First-principles data

| Crystal | Symmetry | System | Theory | Result |
|---|---|---|---|---|
| C2CaNNa | Pm | - | DFT (r2SCAN) | ΔEf -0.4 eV/atom |
| H12MnO12V3 | P1 | element: V | PBEsol+U+V | mean linear-response U 6.08 eV; linear-response inter-site V averaged over the ligands 0.95 eV; fraction of d character at the top of the valence band in PBEsol+U+V 34 % |